Calculated properties

DFT-r2SCAN gives an In atom (bonded to 5 O; 3.05 Å from the defect) at an O vacancy holding one H (charge -1; as H on metal; the missing O was bonded to 1 In, 1 Ga and 2 Zn; nearest metals Zn at 1.6 Å, Ga at 1.7 Å, Zn at 2.0 Å, In at 2.6 Å and Zn at 3.2 Å) in amorphous In-Ga-Zn oxide (In:Ga:Zn = 4:2:3) (remark: such values missed their lab check, which had only other elements; a learned potential made the glass; it may ionize in a larger cell; metals trap two of the electrons, and in HSE06 such forms are almost never as stable as charge +1) a quadrupole coupling C_Q of ¹¹⁵In of 202 MHz and a field-gradient asymmetry η of 0.40.
ωB97M-V/C-PCM//B3LYP-D4 predicts that the aqueous oxidation of the Si-Ge bond of Si(OH)2-Ge on an edge of a ten-atom cage cut from silicon and capped with H, as on a (100) face, with Si elsewhere (a cluster model of SiGe) by H2O2 (3 further explicit waters, etchant at 1 mol/L, multistep oxidation) (remark: this method missed its lab check; in ωB97M-V/SMD it lies below a neighboring minimum, so is no barrier from that side) has a Gibbs energy of the first transition state relative to the separated reactants (Si-O forms and H transfer, 25 °C) of 62.8 kJ/mol.
binary-encounter-Bethe (BEB) theory on Hartree-Fock orbitals with an ωB97M-V threshold predicts that gaseous Co(EtCp) (name: (ethylcyclopentadienyl)cobalt) (remark: not checked against measurements) has a peak total electron-impact ionization cross section of 20.1 Å².
ωB97X-D3(BJ) predicts that the transition state of the gas-phase ligand exchange Ir(hfac)(CO)2 + Si2H6 → IrH(CO)2 + CF3C(O)CHC(CF3)OSiH2SiH3 (singlet path, step 1 of 2; hfac: hexafluoroacetylacetonate) has a magnitude of the imaginary frequency of 84 cm-1, a Ir-Si distance (additional bond between the two reactants) of 2.39 Å, a Ir-Si Mayer bond order (additional bond between the two reactants) of 0.73 and a total Hirshfeld charge on the first reactant's atoms of -0.06 e.
LDA on PBEsol geometries gives a random distribution of Hf on the Rh sublattice of Rh [Fm-3m] (N_defects/N_sites = 12.0/100) a density of states at the Fermi level of 1.1 states/(eV atom).
DD-RSH-CAM predicts that substitutional Ag on the C site in Si2CN4 [Aea2] (remark: this charge state isn't settled) has a distance from the Ag atom to its nearest neighbour, N (charge +3) of 2.23 Å, a displacement of the Ag atom from the lattice site (charge +3) of 1.48 Å, a distance from the Ag atom to its nearest neighbour, N (charge +2) of 2.15 Å and a displacement of the Ag atom from the lattice site (charge +2) of 1.59 Å.
DFT-HSE06 predicts that an O vacancy with two H inside, in amorphous InGaO (cation ratio In:Ga = 1:1) (remark: a learned potential made the glass; not checked against measurements) has a standard deviation over sites of the lowest single-hop barrier (charge 0, H moves among the metals) of 0.50 eV and a standard deviation over sites of the lowest single-hop barrier (charge 0, from two H on metals to one H on metal and a hydroxyl) of 0.09 eV.
r2SCAN+rVV10//rev-vdW-DF2 predicts that the reaction SiH2Cl2* → SiHCl2* + H* on Ni/Si-terminated NiSi(111) precovered with 1.9 Me-amd per nm² (1.54 nm² cell, Me-amd: N,N'-dimethylacetamidinate) (remark: the same calculation in rev-vdW-DF2 missed its lab check on clean surfaces' barriers; an adsorbed state may be short-lived; the barrier may be too high, as the path starts above the reactants' lowest state; the layer rearranges into a higher form than its reference, and a lower one may exist; the search may have missed a lower arrangement of the layer; the saddle is mainly another motion than the bond's breaking) has an activation barrier from the adsorbed reactant of 0.47 eV.
LAK ΔSCF on r2SCAN geometries gives a metal with a share of the trapped electrons at an O vacancy holding one H (charge -1; with two electrons trapped on metals) in reduced-density amorphous InGaZnO4 (ρ = 5.24 g cm⁻³) (remark: not checked against measurements; a learned potential made the glass; without the cell's charged background, about 0.2 eV higher per unit of positive charge; some sites may ionize in a larger cell; most sites are probably less stable than at charge +1) a core-level Ga 2p binding-energy shift (relative to its element's mean in the defect-free film, mean over 11 sites where that is Ga) of -0.57 eV, a core-level Ga 2p binding-energy shift (relative to its element's mean in the defect-free film, lowest of 11 sites where that is Ga) of -0.94 eV, a core-level Ga 2p binding-energy shift (relative to its element's mean in the defect-free film, highest of 11 sites where that is Ga) of -0.04 eV, a core-level Zn 2p binding-energy shift (relative to its element's mean in the defect-free film, mean over 11 sites where that is Zn) of -0.02 eV, a core-level Zn 2p binding-energy shift (relative to its element's mean in the defect-free film, lowest of 11 sites where that is Zn) of -0.60 eV and a core-level Zn 2p binding-energy shift (relative to its element's mean in the defect-free film, highest of 11 sites where that is Zn) of 0.62 eV.
vdW-DF2 gives methanol adsorbed on clean Nb(110) (not dissociated, surface concentration 0.81E14 cm-2) (remark: at best metastable, as a reacted form is lower in r2SCAN+rVV10) a shortest bond from adsorbate O to surface Nb of 2.53 Å.
PBEsol ΔSCF on r2SCAN+rVV10 geometries predicts that a surface As atom (bonded to H and 3 In; 0.4 Å below the adsorbate-free surface's top heavy atom) beside the adsorbed product of the step H2 → H* + H* (H2 dissociates at a bond to H) on bare InAs(110) surface (adsorption density 0.64 nm⁻²) (remark: its lab check passed, but had no case like this; the product may have lower forms) has a core-level As 3d5/2 binding-energy shift (relative to the substrate's own line) of 0.58 eV.
r2SCAN-D4//ωB97X-D3(BJ) gives the gas-phase dissociation MnCp(C2Me2)(CO) → MnCp(CO) + MeC≡CMe (C2Me2: 2-butyne) (remark: not checked against measurements; a ground state's spin is unsure) a bond dissociation energy at 0 K of 1.51 eV.
HISS gives an O vacancy with 2 N in place of 2 O beside it near the interface of SiO2 on the polar faces of GaN (0.7 Å into the amorphous SiO2 from interface 1, the Ga face, (0001), of GaN against SiO2) (remark: one site in one model; the defect moves or rebonds away from this site; includes a wider rearrangement of the stack; not checked against measurements) a passivation reaction energy (negative if exothermic) exchanging atoms with N2 molecules and O2 molecules (Fermi level at mid-gap of GaN) of 7.88 eV.
r2SCAN+rVV10 with HSE06 band edges gives substitutional Mo on the Sb site in orthorhombic Sb2S3 (Wyckoff position 4c, coordinated by 5 S at an average distance of 2.70 Å) (remark: the carriers may be the host's own; a further charge may be stable) a lowest stable charge of -2 e.
r2SCAN with half a core hole predicts that a hydroxyl's O at interstitial H (charge +1) in amorphous In-Ga mixed oxide with a molar In-to-Ga ratio of 1:5 (remark: such values missed their lab check; a learned potential made the glass; some sites include a lasting rearrangement of the glass) has an onset of the O K-edge absorption (where the cross-section reaches 0.25 Mb, with 1 eV broadening, calibrated to ZnO's measured peak, mean over 32 sites) of 534.08 eV, an onset of the O K-edge absorption (where the cross-section reaches 0.25 Mb, with 1 eV broadening, calibrated to ZnO's measured peak, lowest of 32 sites) of 533.27 eV, an onset of the O K-edge absorption (where the cross-section reaches 0.25 Mb, with 1 eV broadening, calibrated to ZnO's measured peak, highest of 32 sites) of 535.27 eV, a scatter (1σ) of the onset of the O K-edge absorption (over 32 sites) of 0.46 eV, an onset of the O K-edge absorption (where the cross-section reaches 0.25 Mb, with 1 eV broadening, calibrated to ZnO's measured peak, mean over the 14 sites where it's bonded to 2 Ga) of 534.43 eV and an onset of the O K-edge absorption (where the cross-section reaches 0.25 Mb, with 1 eV broadening, calibrated to ZnO's measured peak, mean over the 5 sites where it's bonded to 2 In and 1 Ga) of 533.79 eV.
r2SCAN on HSE06 geometries gives a Ga monovacancy neighboring substitutional B on the Ga site in GaAs (charge -1, spin 1, about Cs symmetry, nucleus: As with 4 Ga at 2.45 to 2.48 Å, 7.9 Å from the atom with the most spin, mean of 2 alike) a quadrupole coupling eQVzz/h of ⁷⁵As of 11.9 MHz and a net spin on the atom (in its Voronoi cell) of 0.042 electrons.